Task: estimate the DFT-r2SCAN result for the Li-Ti pair (Li(Ga)–Ti(Ga)) in monoclinic gallia (charge -1, on the Ga site with 6 O at 1.94 to 2.07 Å).
Answer: Bader charge of O (mean over 2 atoms 3.3 Å from the defect's centre) -1.29 e, Bader charge of O (one atom 3.4 Å from the defect's centre) -1.31 e, Bader charge of O (one atom 3.5 Å from the defect's centre) -1.32 e, Bader charge of Ga (one atom 4.0 Å from the defect's centre) 2.00 e, Bader charge of Ga (one atom 4.1 Å from the defect's centre) 1.89 e and Bader charge of Ga (one atom 4.4 Å from the defect's centre) 1.99 e

Task: estimate the r²SCAN with HSE06 band edges result for the Au interstitial in calcium difluoride (Fm-3m) (remark: a lower state may be missing; the guest may have taken a host atom's site; a further charge may be stable; the carriers may be the host's own; a charge may not be stable).
Answer: highest stable charge 3 e

Q: What does r²SCAN-D4/SMD//B3LYP-D4 give for the reaction CH3C(O)OOH + [SiF3(BH3)]⁻ = CH3COOH + [SiF3(OBH3)]⁻ (aqueous, as written) (undissociated molecules at 1 mol/L in pure water, no explicit solvent) (remark: checked against only a few measurements)?
A: The Gibbs energy of reaction at 25 °C is -437.5 kJ/mol.

Task: estimate the HISS result for O interstitial (O_i) near the interface, m-HfO2(001) on a-SiO2 (0.3 Å into the monoclinic HfO2 from interface 2, bonded to 2 O at charge +2, bonded to 2 Hf + 1 Si at charge -2) (remark: one site in one model; a metastable level in HSE06; the same calculation in HSE06 missed its lab check).
Answer: transition level above valence band of monoclinic HfO2 (0/-1) 3.34 eV and transition level above valence band of monoclinic HfO2 (-1/-2) 2.87 eV

Q: What does DD-PBE0 on HSE06 geometries give for the Ca-Sc pair (Ca(Ga)–Sc(Ga)) in alpha-gallium(III) nitride (charge 0, spin 1/2, about C1 symmetry, nucleus: Ga with 4 N at 1.93 to 1.95 Å, 3.36 Å from the atom with the most spin)?
A: The quadrupole coupling eQVzz/h of ⁶⁹Ga is -3.86 MHz and the net spin on the atom (in its Voronoi cell) is -0.002 electrons.

Task: estimate the r²SCAN+rVV10 result for a perovskite cell of 8 CaTiO3 units with co-substitution of 2 Ca by Ba and 2 Ti by Hf (one quasi-random cell, stress-free, space group Cc) (remark: not checked against measurements).
Answer: mean bond length of Ba 2.788 Å, shortest bond of Ba 2.573 Å, effective coordination number of Ba 10.5, largest displacement of Ba from its ideal site 0.08 Å, mean bond length of Ca 2.493 Å and shortest bond of Ca 2.315 Å

Q: What does HSE06 ΔSCF on r²SCAN+rVV10 geometries give for a surface O atom (bonded to 2 Ta; 1.9 Å below the adsorbate-free surface's top heavy atom) beside the adsorbed product of the step O-H* + O-Ta(NMe2)4* → (O)2Ta(NMe2)3* + HNMe2 (earlier: Ta(NMe2)5 binds at O-H and loses NMe2 as HNMe2) on amorphous Ta2O5 with 4.7 OH groups/nm² (coverage 0.79 per nm²) (remark: its lab check passed, but had no case like this; one small patch, and a learned potential made the glass; the surface is metastable, as it has a lower form; the product may have lower forms)?
A: The core-level O 1s binding energy (from the vacuum level of the adsorbate-free surface, calibrated to one measured line) is 535.05 eV and the core-level O 1s binding-energy shift (relative to the substrate's own line) is -0.26 eV.

Q: What does r²SCAN on HSE06 geometries give for a Ta substitutional on Ga in zinc-blende gallium(III) arsenide (charge +1, spin 1/2, about D2d symmetry, nucleus: Ta with 4 As at 2.50 Å, part of the defect and with the most spin)?
A: The net spin on the atom (in its Voronoi cell) is 0.787 electrons.

Task: estimate the RPBE//r²SCAN+rVV10 result for the reaction O-SnI3* + H2O → O-SnI2(OH)* + HI (co-reactant's ligand exchange; following O-H* + SnI4 → O-SnI3* + HI; the grafted Sn is bonded to one O and one OH of the surface) on hydroxylated bixbyite In2O3(111), OH_br density = 3.4 nm⁻² (br = bridging) (1.78 nm² cell) (remark: r2SCAN+rVV10 missed its lab check on barriers; a higher saddle may lie on the way; a lower path may exist; the barrier may be largely the molecule's release from another site).
Answer: activation barrier (from the adsorbed state) 1.38 eV, transition-state energy (relative to the separated reactants) 0.95 eV, reverse barrier (from the adsorbed products) 0.19 eV and overall barrier (largest rise from any state to a later one, desorption included) 1.38 eV

Q: What does DFT-HSE06 give for the Be-vacancy pair (Be(Al)–V(N)) in wurtzite aluminium nitride (P6_3mc) (net spin 0 μB at charge 0 and 1 μB at charge -1)?
A: The transition level above valence band (0/-1) is 5.09 eV and the transition level below conduction band (0/-1) is 0.51 eV.

Task: estimate the r²SCAN+rVV10 result for the band of the symmetric C-H stretch of CH2 bonded to C and N (the higher in wavenumber of 2 such; 2 modes per cell) at the reacting site after the step Hf(NEtMe)4 → Hf(NEtMe)3* + NEtMe* on unpassivated Ge(100) reconstructed into asymmetric dimers with p(2×2) periodicity (1.3 nm² cell) (remark: the product may have lower forms).
Answer: harmonic wavenumber (intensity-weighted mean) 2971 cm-1, anharmonic wavenumber (Morse estimate) 2836 cm-1 and harmonic wavenumber with D in place of H 2160 cm-1

Task: estimate the RPBE//rev-vdW-DF2 result for the reaction IrO(cod)* → IrO* + cod* on Ir(100) (cod: 1,5-cyclooctadiene) (remark: further bonds break past the saddle).
Answer: activation barrier from the adsorbed reactant 2.53 eV